* Pd2In3 (space group P-3m1): RPBE + Boltzmann transport (remark: the same calculation in r2SCAN missed its lab check) electron mean free path in the a direction at 295 K, as the ρλ product over the electron-phonon resistivity 12.2 nm, λ<sub>c</sub> at 295 K, electron mean free path from (ρλ)_c/ρ<sub>ph</sub>,c 11.3 nm, a-axis electron mean free path at 295 K (current-weighted average) 13.2 nm, current-weighted electron mean free path along the c axis at 295 K 11.8 nm
* a free-standing (100) film of 8 cation layers cut from tetragonal (P42/nmc) Hf0.5Zr0.5O2, indexed on a 3.6 × 3.6 × 5.2 Å cell, Hf and Zr in alternate planes, bare: r²SCAN+rVV10 (remark: not checked against measurements; the film left that phase as it relaxed, and what it became depends on the search) average bond length d<sub>avg</sub> in cation layer 1 from the surface (mean of both sides of the slab) 2.107 Å, average bond length d<sub>avg</sub> in cation layer 2 from the surface (mean of both sides of the slab) 2.134 Å, average bond length d<sub>avg</sub> in cation layer 3 from the surface (mean of both sides of the slab) 2.115 Å, average bond length d<sub>avg</sub> in cation layer 4 from the surface (mean of both sides of the slab) 2.124 Å